Formula & Symmetry & Case & Theory & Remark & Result \\
\hline
InNTi$_2$ MAX phase & - & - & DFT (r2SCAN) & - & DOS within ~0.4 eV of E$_F$ 0.507 states/eV per atom \\
A15 trimolybdenum silicide & - & Ni$_{\mathrm{Si}}$, sublattice concentration 1/8 & OFR2 & doubtful: it includes the strain energy of another functional's geometry & ΔE$_{sub}$ 1.04 eV \\
tetragonal GeSi$_6$ & I4$_1$/amd, No. 141 & - & DFT (r2SCAN) & - & lattice parameter a 3.873 Å; lattice parameter c 38.24 Å \\
tetragonal cerium cobalt germanide (CeCoGe) & P4/nmm, No. 129 & (100)-oriented surface, 6.1 Å thick film & DFT-PBEsol & - & average nearest-neighbour interatomic distance 2.470 Å; z$_{max}$ − z$_{min}$ of the slab's atomic positions 4.396 Å; minimum nearest-neighbour distance 2.364 Å \\
rhombohedral IrO$_3$ (iridium(VI) oxide) & R-3c, No. 167 & (11-20)-oriented surface, 12.0 Å thick film & vdW-DF2 & doubtful: it includes the strain energy of another functional's geometry & E$_{surf}$ 1.04 J/m2 \\
triclinic Ga$_3$In$_4$SeTe$_6$ & P-1, No. 2 & Te$_{\mathrm{Ga}}^{0}$ (site 1 of 2), 28-atom supercell, referenced to the pure elements & DFT (LDA) & doubtful: it includes the strain energy of another functional's geometry & formation energy E$_f$ 0.52 eV \\
tetragonal calcium lanthanum sulfide (CaLa$_5$S$_8$) & I-4, No. 82 & S$_{\mathrm{i}}^{0}$, 28-atom simulation cell & DFT (r2SCAN) & - & maximum change in position of a host atom 0.389 Å \\
orthorhombic Hf-Pt-Pd compound HfPtPd$_2$ & Cmcm, No. 63 & - & DFT (r2SCAN) & - & lattice parameter a 5.613 Å; lattice parameter b 9.798 Å; lattice parameter c 4.626 Å \\